CsYMo2O8 (P2/c) by r²SCAN+rVV10 → total magnetic moment per atom 0.0 μ_B/atom
indium(II) selenide (I4/m) by DD-r²SCANH with spin-orbit coupling → calculated band gap 2.3 eV [measured: InSe (ε and β): band gap 1.25 eV (298 K, direct, approximate)]